DFT (PBEsol) gives theta-CuGa$_{2}$ (ε$_{biax}$ = -2.25% in the (001) plane) (remark: without LO-TO splitting) a highest-frequency Γ mode without LO–TO splitting of 244 cm^-1.

PET-OMat-S (machine-learned potential) predicts that Cd$_{2}$MnO$_{4}$Zn [P3m1] (remark: without LO-TO splitting) has a highest-frequency Γ mode without LO–TO splitting of 516 cm^-1.

PET-MAD-S 1.6 (machine-learned potential) predicts that mercury indium selenide [I-4] (ε$_{biax}$ = -0.75% in the (001) plane) (remark: without LO-TO splitting) has a highest-frequency Γ mode without LO–TO splitting of 215 cm^-1.

PET-MAD-S 1.6 (machine-learned potential) predicts that F$_{7}$K$_{3}$Ti [P4/mbm] (remark: without LO-TO splitting) has a highest-frequency Γ mode without LO–TO splitting of 634 cm^-1.